Calculated properties

Formula & Space group & Case & Theory & Remark & Result \\
\hline
Ta2AlC MAX phase & P63/mmc & r2SCAN structure & r²SCAN & - & (ρ₀λ)_a, constant mean free path 10.2 ×10⁻¹⁶ Ω m²; resistivity–mean free path product for transport along c, constant-λ approximation 46.1 ×10⁻¹⁶ Ω m²; ρ·λ (constant-MFP model, with ρ taken as 3/Tr σ) 13.8 ×10⁻¹⁶ Ω m² \\
BaAu2Sn2 & P4/nmm & r2SCAN structure & HSE06 & - & (ρ₀λ)_a, constant mean free path 12.9 ×10⁻¹⁶ Ω m²; resistivity–mean free path product for transport along c, constant-λ approximation 30.9 ×10⁻¹⁶ Ω m²; ρ·λ (constant-MFP model, with ρ taken as 3/Tr σ) 16.0 ×10⁻¹⁶ Ω m² \\
cubic Laves phase Cu₂Mg & - & - & HSE06 & not checked against measurements & ρλ at constant λ 7.73 ×10⁻¹⁶ Ω m² \\
OsMo₂B₂ & Pnnm & structure optimized with r2SCAN, axes chosen so that b > a > c & HSE06 & - & (ρ₀λ)_a, constant mean free path 17.6 ×10⁻¹⁶ Ω m²; b-axis ρ₀λ figure of merit in the constant-mean-free-path approximation 12.9 ×10⁻¹⁶ Ω m²; resistivity–mean free path product for transport along c, constant-λ approximation 9.49 ×10⁻¹⁶ Ω m²; ρ·λ (constant-MFP model, with ρ taken as 3/Tr σ) 12.5 ×10⁻¹⁶ Ω m² \\
Ba2NiSi3 & P-62m & r2SCAN structure & LAK & - & (ρ₀λ)_a, constant mean free path 86.8 ×10⁻¹⁶ Ω m²; resistivity–mean free path product for transport along c, constant-λ approximation 13.3 ×10⁻¹⁶ Ω m²; ρ·λ (constant-MFP model, with ρ taken as 3/Tr σ) 30.5 ×10⁻¹⁶ Ω m² \\
Rb₂SbBr₆ & Fm-3m & at the r2SCAN equilibrium geometry & r²SCAN + SOC & without dispersion, so weakly bound layers or chains may lie too far apart & ρλ at constant λ 65.1 ×10⁻¹⁶ Ω m² \\
Sn₃Sr & R-3m & at the r2SCAN equilibrium geometry & PBEsol & - & (ρ₀λ)_a, constant mean free path 27.8 ×10⁻¹⁶ Ω m²; resistivity–mean free path product for transport along c, constant-λ approximation 23.7 ×10⁻¹⁶ Ω m²; ρ·λ (constant-MFP model, with ρ taken as 3/Tr σ) 26.3 ×10⁻¹⁶ Ω m² \\
B19 IrMo & Pmma & r2SCAN cell and atomic positions, with c > a > b & HSE06 & - & (ρ₀λ)_a, constant mean free path 6.59 ×10⁻¹⁶ Ω m²; b-axis ρ₀λ figure of merit in the constant-mean-free-path approximation 6.15 ×10⁻¹⁶ Ω m²; resistivity–mean free path product for transport along c, constant-λ approximation 8.61 ×10⁻¹⁶ Ω m²; ρ·λ (constant-MFP model, with ρ taken as 3/Tr σ) 6.97 ×10⁻¹⁶ Ω m² \\
CdPd₂Ca₂ & Immm & r2SCAN-relaxed structure, a < b < c & r²SCAN & - & (ρ₀λ)_a, constant mean free path 10.6 ×10⁻¹⁶ Ω m²; b-axis ρ₀λ figure of merit in the constant-mean-free-path approximation 15.3 ×10⁻¹⁶ Ω m²; resistivity–mean free path product for transport along c, constant-λ approximation 18.8 ×10⁻¹⁶ Ω m²; ρ·λ (constant-MFP model, with ρ taken as 3/Tr σ) 14.1 ×10⁻¹⁶ Ω m² \\
RhNb & Pmma & - & LAK & not checked against measurements; the lattice has imaginary phonons at 295 K in one or more functionals & (ρ₀λ)_a, constant mean free path 12.0 ×10⁻¹⁶ Ω m²; b-axis ρ₀λ figure of merit in the constant-mean-free-path approximation 6.67 ×10⁻¹⁶ Ω m²; resistivity–mean free path product for transport along c, constant-λ approximation 7.63 ×10⁻¹⁶ Ω m²; ρλ averaged over directions at constant λ 8.23 ×10⁻¹⁶ Ω m² \\
Sn4P3 & R-3m & r2SCAN structure & r²SCAN + SOC & - & (ρ₀λ)_a, constant mean free path 17.2 ×10⁻¹⁶ Ω m²; resistivity–mean free path product for transport along c, constant-λ approximation 32.0 ×10⁻¹⁶ Ω m²; ρ·λ (constant-MFP model, with ρ taken as 3/Tr σ) 20.3 ×10⁻¹⁶ Ω m² \\
Ir₃Y₅ & P6₃/mcm & at the r2SCAN equilibrium geometry & PBEsol & the structure isn't fully relaxed & (ρ₀λ)_a, constant mean free path 33.8 ×10⁻¹⁶ Ω m²; resistivity–mean free path product for transport along c, constant-λ approximation 24.8 ×10⁻¹⁶ Ω m²; ρ·λ (constant-MFP model, with ρ taken as 3/Tr σ) 30.1 ×10⁻¹⁶ Ω m² \\
ZnAg₂Mg & Fm-3m & at the r2SCAN equilibrium geometry & r²SCAN + SOC & - & ρλ at constant λ 8.84 ×10⁻¹⁶ Ω m² \\
Au₅Rb & P6/mmm & at the r2SCAN equilibrium geometry & PBEsol & - & (ρ₀λ)_a, constant mean free path 22.6 ×10⁻¹⁶ Ω m²; resistivity–mean free path product for transport along c, constant-λ approximation 14.9 ×10⁻¹⁶ Ω m²; ρ·λ (constant-MFP model, with ρ taken as 3/Tr σ) 19.3 ×10⁻¹⁶ Ω m² \\
RhScSi & Pnma & r2SCAN cell and atomic positions, with c > a > b & HSE06 & - & (ρ₀λ)_a, constant mean free path 50.0 ×10⁻¹⁶ Ω m²; b-axis ρ₀λ figure of merit in the constant-mean-free-path approximation 24.3 ×10⁻¹⁶ Ω m²; resistivity–mean free path product for transport along c, constant-λ approximation 31.9 ×10⁻¹⁶ Ω m²; ρ·λ (constant-MFP model, with ρ taken as 3/Tr σ) 32.4 ×10⁻¹⁶ Ω m² \\
orthorhombic Ni₂Si & - & - & r²SCAN & not checked against measurements & (ρ₀λ)_a, constant mean free path 10.6 ×10⁻¹⁶ Ω m²; b-axis ρ₀λ figure of merit in the constant-mean-free-path approximation 11.5 ×10⁻¹⁶ Ω m²; resistivity–mean free path product for transport along c, constant-λ approximation 12.4 ×10⁻¹⁶ Ω m²; ρλ averaged over directions at constant λ 11.5 ×10⁻¹⁶ Ω m² \\